First-principles data

Calculations on an O atom (bonded to 2 Si at 1.62 to 1.63 Å with an angle of 131°; 3.3 Å from the defect's centre; 3.0 Å into the amorphous SiO2 from the interface) at a Si dangling bond (backed by three Si, a model of the Pb1 centre) with added SH (charge 0; 0.4 Å into the amorphous SiO2 from the interface) in a stack of SiO2 on (001) silicon with PBEsol ΔSCF on HSE06 geometries (remark: atoms' shifts narrowly missed their lab check; one small model of the interface) yield an O 1s core-level shift with respect to the mean binding energy in the interior of a-SiO2 without the defect of -0.19 eV, an O 1s core-level shift in the initial-state approximation, relative to the average for atoms inside the amorphous SiO2 in the absence of the defect of 0.15 eV and a core-hole relaxation contribution to the O 1s chemical shift vs. the defect-free a-SiO2 interior average of -0.34 eV.
With PBEsol ΔSCF on HSE06 geometries, we obtain for an O atom (bonded to 2 Hf at 2.03 to 2.07 Å and 1 La at 2.27 Å; bonded to the added La; 2.0 Å into the monoclinic HfO2 from the interface) at an O vacancy with 2 La in place of 2 Hf beside it (charge -2; 1.0 Å into the monoclinic HfO2 from the interface) in a stack of layer of (001)-oriented m-HfO2 with an amorphous SiO2 underlayer (remark: atoms' shifts narrowly missed their lab check; one small model of the interface; includes a wider rearrangement of the stack) an O 1s BE shift vs. the same atom without the defect of -0.62 eV, an initial-state contribution to the O 1s core-level shift relative to the same atom without the defect of -0.56 eV and a final-state (screening) contribution to the O 1s binding energy shift relative to the same atom in the defect-free structure of -0.06 eV.